Simulation summary

gas-phase dissociation AsH2(iPr) → AsH(iPr) + H
functional: PBE0-D3(BJ)//ωB97X-D3(BJ)
remark: not checked against measurements
bond dissociation energy (BDE) at 0 K: 3.00 eV

the gas-phase dissociation GaMeF → GaF + CH3
functional: PBE0-D3(BJ)//ωB97X-D3(BJ)
remark: not checked against measurements
bond dissociation energy (BDE) at 0 K: 0.78 eV

dissociation of gaseous Rh(NH2) into Rh and NH2
functional: r2SCAN-D4//ωB97X-D3(BJ)
remark: not checked against measurements; a ground state's spin is unsure; an atom's spin-orbit lowering may be too small
bond dissociation energy (BDE) at 0 K: 2.57 eV

dissociation of ZrCl3(NC4H8) into ZrCl2(NC4H8) and Cl in the gas phase, ligand: pyrrolidino
functional: r2SCAN-D4//ωB97X-D3(BJ)
remark: not checked against measurements
bond dissociation energy (BDE) at 0 K: 5.03 eV